Computed values

bare Ru(0001) surface, reaction Hf(NMe2)4 → C8H23HfN4* + H* (by C-H scission; Hf(NMe2)4 = tetrakis(dimethylamido)hafnium) at a full inhibitor layer of diethyl sulfide (bound by Et2S → C2H5S* + C2H5*; 2.5 per nm²), lateral cell area: 1.57 nm² / r2SCAN+rVV10 (remark: the inhibitors move aside, over an unknown barrier) / reacting C···H separation at the transition state: 1.59 Å / reacting H···Ru separation at the transition state: 1.71 Å / reacting C···Ru separation at the transition state: 2.35 Å
bare W(110) surface, reaction Ru(EtCp)2 → C14H17Ru* + H* (by C-H scission; Ru(EtCp)2 = bis(ethylcyclopentadienyl)ruthenium) at a full inhibitor layer of 3-hexyne (bound by hexyne → C6H9* + ½ H2; 3.4 per nm²), lateral cell area: 1.48 nm² / r2SCAN+rVV10 (remark: an unconfirmed saddle) / reacting C···H separation at the transition state: 1.51 Å / reacting H···W separation at the transition state: 2.21 Å / reacting C···W separation at the transition state: 2.43 Å